- MoBr4 adsorbate on Si-terminated Mo3Si(110) bearing 7.4 Br atoms nm⁻², 1.35 nm² cell: RPBE//rev-vdW-DF2 (remark: the same calculation in rev-vdW-DF2 missed its lab check on clean surfaces; it may split as it lands; it binds differently on the clean surface) change in adsorption energy from the clean surface (positive if weaker) 1.99 eV
- dissociation of adsorbed Rh(cyclo[CCHCHCHCH])(CH2CHCHCH2) into Rh(CH2CHCHCH2)* and cyclo[CCHCHCHCH]* on Rh(111): harmonic transition-state theory on rev-vdW-DF2 (remark: this method missed its lab check on barriers; an adsorbate's ring lies on the surface, and has nearly left its metal) log10 of the forward rate constant in s⁻¹ (200 °C) 3.4, log10 of the forward rate constant in s⁻¹ (300 °C) 5.0, log10 of the forward rate constant in s⁻¹ (400 °C) 6.2
- hydroxylated α-cristobalite SiO2(101) (single silanols, 4.9 OH/nm²), band of the Si-O stretch of OH bonded to Si (one mode per cell) at the reacting site after the step O-SiMe3* + MgCp2 → O-Mg(C5H5)* + Si(C5H5)Me3 (earlier: SiMe3(NMe2) binds at O-H and loses NMe2 as HNMe2), 1.6 nm² cell: rev-vdW-DF2 (remark: not checked against measurements; the product may have lower forms) infrared intensity (per cell, field normal to the surface) 54 km/mol
- ZrN(110)/Pca2_1-Hf0.5Zr0.5O2(001)/ZrN(110) heterostructure under short-circuit boundary conditions, 8 cation planes thick, ordered alloy, rock-salt ZrN strained to fit the film, abrupt single-domain model, polarization counted from cubic fluorite: r2SCAN+rVV10 (remark: not checked against measurements) mean out-of-plane polar cation-anion offset in the bulk 0.29 Å
- diamond cubic Si, S_Si–Sb_Si center, charge 0, spin 1/2, about C3v symmetry, nucleus: S with 3 Si at 2.31 Å, part of the defect, 2.31 Å from the atom with the most spin: PBEsol on HSE06 geometries (remark: the cell is far too small for this state; the isotropic part lacks core polarization) isotropic ³³S hyperfine coupling a 94.0 MHz, axial ³³S hyperfine coupling b (A∥ = a + 2b) 1.60 MHz
- clean anatase TiO2(101) surface, ordered monolayer of the carboxylic acid C12H22O2 (R-COOH → RCOO* + H*, R = undec-10-enyl, H* on a surface anion), 5.17 molecules per nm², 2 per cell: BEEF-vdW on rev-vdW-DF2 geometries (remark: not checked against measurements) reaction energy per molecule (from the uncoated surface and the gas, negative if favourable) -1.32 eV
- sinoite (Si2N2O), P_Si–P_Si center, charge -2, atom: P with 3 N at 1.53 to 1.70 Å and 1 O at 1.60 Å, part of the defect: r2SCAN ΔSCF (remark: such values missed their lab check, which had only other elements) core-level P 2p binding-energy shift (relative to P on Si's site at charge +1) -2.92 eV, initial-state part of the P 2p shift (relative to P on Si's site at charge +1) -2.93 eV, final-state (screening) part of the P 2p shift (relative to P on Si's site at charge +1) 0.01 eV
- gaseous Cu(acac)(thf), name: (acetylacetonato)(tetrahydrofuran)copper: binary-encounter-Bethe (BEB) theory on G0W0 levels//ωB97X-D3(BJ) (remark: not checked against measurements) peak total electron-impact ionization cross section 33.6 Å², electron energy at the peak of the ionization cross section 84 eV
- the reaction CH2CCC* → CH2C* + C2* on Co/Si-terminated CoSi2(110): RPBE//rev-vdW-DF2 (remark: the barrier may be too low, as DFT didn't follow the whole path) activation barrier from the adsorbed reactant 1.64 eV
- an extra O atom in amorphous Ta39Al14N47, in one cell, at the highest saddle of the easiest endless path, with nearby atoms Ta 2.01, Ta 2.04, Al 2.19 Å away, without zero-point energy: RPBE on rescaled r2SCAN geometries (remark: not checked against measurements; a most stable site has a host atom moved to another place, and a lower one may have been missed; an unconverged hop may be higher; for H in metallic glasses such barriers are mostly above the measured ones; a learned potential made the glass) activation energy of diffusion 2.07 eV
- amorphous InGaZnO_x (In/Ga/Zn molar ratio 2/1/2), In atom (bonded to 5 O; 2.96 Å from the defect) at interstitial H (charge -1; as H on metal; nearest metals Zn at 1.7 Å, Zn at 1.8 Å, In at 3.0 Å, Ga at 3.0 Å and In at 3.2 Å): DFT-r2SCAN (remark: such values missed their lab check, which had only other elements; a learned potential made the glass; usually not the lowest form at this charge; the sign means little, as η is near 1) quadrupole coupling C_Q of ¹¹⁵In 191 MHz, field-gradient asymmetry η 0.93
- amorphous In-Ga-Zn oxide (In:Ga:Zn = 2:1:3), O atom (bonded to 4 In at 2.14 to 2.48 Å), defect-free, quenched sample 5: DFT-r2SCAN (remark: such values missed their lab check; a learned potential made the glass) quadrupole coupling C_Q of ¹⁷O -3.44 MHz, field-gradient asymmetry η 0.54
- w-AlN, Mg_Al–Zn_Al center, in its lowest form at each charge: DFT-HSE06 (remark: not checked against measurements) transition level above valence band (0/-1) 0.60 eV, pressure coefficient of the transition level's height above the valence band (0/-1) -2 meV/GPa, pressure coefficient of the transition level's depth below the conduction band (0/-1) 45 meV/GPa
- non-crystalline GaF3, ligand transfer F* + TiCl4 → Cl* + TiFCl3, which hands Cl to a top Ga atom (originally bonded to 5 F), 1.39 nm² cell: RPBE//r2SCAN+rVV10 (remark: not checked against measurements; one site of one small amorphous model) reaction energy (from the separated reactants to the separated products) -0.58 eV, reaction energy (from the separated reactants to the adsorbed products, before desorption) 0.10 eV, desorption energy of the gaseous product -0.68 eV
- reaction Ni(EtCp)2(g) + 5 H2(g) → Ni(s) + 7 C2H4(g): optB88-vdW//rev-vdW-DF2 (remark: this method missed its lab check, putting depositions too far uphill) electronic reaction energy 1.15 eV, reaction free energy with each gas at 1 bar (200 °C) 0.08 eV, reaction free energy with each gas at 1 bar (300 °C) -0.25 eV, reaction free energy with each gas at 1 bar (400 °C) -0.55 eV
- decomposition of MoOCl4* to MoOCl3* + Cl* over silicon-terminated tetragonal MoSi2(112) with preadsorbed iodine (5.6 atoms/nm²), 1.24 nm² cell: harmonic transition-state theory on optB88-vdW//rev-vdW-DF2 (remark: the same calculation in rev-vdW-DF2 missed its lab check on clean surfaces' barriers; the surface itself rearranges; the layer rearranges into a higher form than its reference, and a lower one may exist; the search may have missed a lower arrangement of the layer; may be too fast, as any rise to the separated fragments isn't counted) log10 of the forward rate constant in s⁻¹ (200 °C) 10.2, log10 of the forward rate constant in s⁻¹ (300 °C) 10.7, log10 of the forward rate constant in s⁻¹ (400 °C) 11.0